DFT results

At the PBEsol level, monoclinic Sn2Si4C3Ge3 (space group Cm) (-2.4% isotropic strain within the (010) plane) shows a mean atomic volume of 16.4 Å^3/atom.
At the PBEsol level, orthorhombic hafnium zirconium oxide (Hf2ZrO6) (space group Immm) (at a pressure of 3 GPa) shows a mean atomic volume of 10.5 Å^3/atom.
At the GFN1-xTB (tight binding) level, rhombohedral indium gallium nitride (InGa2N3) (space group R3) (+1.2% isotropic strain within the (0001) plane) shows a mean atomic volume of 14.5 Å^3/atom.
According to r2SCAN, monoclinic scandium yttrium aluminum nitride (Sc2Y2AlN5) (space group C2/m) has a hole conductivity effective mass (directional harmonic mean) of 0.419 m₀.
According to rev-vdW-DF2, Bi2FeAlO6 (space group Pmm2) (remark: not the ground state) has a formation energy of -1.81 eV per atom.
At the RPBE level, Ti2RuNiSi2 (space group P21/m) shows a calculated electronic band gap of 0.00 eV.
At the PBE level, tetragonal gallium aluminum tungsten oxide (GaAlWO6) (space group P-421m) (+0.5% isotropic strain within the (001) plane) shows a lattice constant a of 4.610 Å, a length of lattice vector c of 8.826 Å, a mass per unit volume of 6.665 g/cm^3, an average distance from each atom to its closest neighbor of 1.920 Å, a shortest Ga nearest-neighbour distance of 1.988 Å and a longest Ga–neighbour distance in the first coordination sphere of 2.033 Å.
At the LDA level, orthorhombic titanium tantalum hafnium silicide (Ti2TaHfSi4) (space group Pmmm) (+2% isotropic strain within the (001) plane) shows a calculated electronic band gap of 0.00 eV.
At the rVV10 level, Ge4STeSe2 (space group Pm) (-1.5% biaxial strain in the (001) plane) shows a lattice constant a of 4.505 Å, a b-axis length of 3.911 Å, a length of lattice vector c of 11.41 Å, a mass per unit volume of 5.024 g/cm^3, an average distance from each atom to its closest neighbor of 2.583 Å and a shortest Te nearest-neighbour distance of 2.766 Å.
According to PBEsol, Ru3Ir (space group P-3m1) (-2% biaxial strain in the (11-20) plane) has a calculated electronic band gap of 0.00 eV.
At the r2SCAN level, orthorhombic cesium copper chloride (CsCu2Cl3) (space group Cmcm) (+0.8% isotropic strain within the (001) plane) shows a me* of 0.43 m₀.
At the PBEsol level, tetragonal ordered In0.5Al0.5Sb (space group P-4m2) (uniaxially strained by +0.8% along [001]) (remark: without LO-TO splitting) shows an ω_max(Γ) of 309 cm⁻¹.
At the PBEsol level, monoclinic PtNi2PdGe2Si2 (space group Pm) shows an electronic density of states near the Fermi level (within about 0.2 eV) of 0.252 states/eV per atom.
At the r2SCAN level, L12 ScIr3 (space group Pm-3m) (on the lattice of ScPt3) shows an electronic density of states near the Fermi level (within about 0.2 eV) of 1.038 states/eV per atom and an average band velocity magnitude at EF of 3.852 10⁵ m/s.
At the PBEsol level, α-Ti (space group P63/mmc) (remark: without LO-TO splitting) shows an ω_max(Γ) of 193 cm⁻¹.
According to PBE0, rhombohedral BaTiO3 (uniaxially strained by -3% along [0001]) has a calculated electronic band gap of 4.27 eV. When unstrained BaTiO3 (tetragonal, P4mm) is measured, the band gap is 3.3 eV.
According to optB88-vdW, orthorhombic magnesium aluminum boride (MgAl3B8) (space group Fmmm) (remark: doubtful: it includes the strain energy of another functional's geometry) has a relative energy vs. Pmmm ordering of 4.877 meV/atom.
According to PBE, monoclinic PbSnSTe (space group C2/m) (uniaxially strained by +0.5% along [010]) has an energy difference ΔE with respect to the unstrained lattice of 0.124 meV/atom and an applied uniaxial stress (σ > 0 for tension) of 0.270 GPa.
At the PBEsol level, tetragonal ordered Zr0.5Ti0.5O2 (space group P-4m2) (at a pressure of 10 GPa) shows a lattice constant a of 3.441 Å, a length of lattice vector c of 5.020 Å, a mass per unit volume of 5.673 g/cm^3, an average distance from each atom to its closest neighbor of 1.979 Å, a shortest O nearest-neighbour distance of 1.949 Å and a longest O–neighbour distance in the first coordination sphere of 2.008 Å. Measurements on Zr0.5Ti0.5O2 (orthorhombic, Pbcn) at ambient pressure find a density of 5.15 g/cm³ (theoretical density from unit cell).
According to AM05, face-centered cubic Cu has an electronic density of states near the Fermi level (within about 0.2 eV) of 0.309 states/eV per atom and an average band velocity magnitude at EF of 10.72 10⁵ m/s.
According to MACE-MPA-0 (machine-learned potential), In2GaAlO6 (space group R3) (+1.5% biaxial strain in the (11-20) plane) has a mean atomic volume of 11.4 Å^3/atom.
At the MACE-MPA-0+D3(BJ) (machine-learned potential) level, In2AlAs3 (space group Cc) shows a formation energy of -0.25 eV per atom.
According to PBEsol, monoclinic intermetallic PtAg (space group Pm) has a mean bond length between the Pt site and its 12 nearest neighbours of 2.803 Å.
At the HSE06@PBE level, a two-dimensional crystal of Sb2Se3 shows an ionization energy of 5.35 eV.